TiAg<sub>2</sub>Sb [P4/mmm, #123]
functional: GGA-PBEsol
cell volume per atom: 18 Å³/atom

IrPt<sub>2</sub>Fe [Pmmm, #47]
functional: PET-OMat-S (machine-learned potential)
remark: not the ground state
cell volume per atom: 15 Å³/atom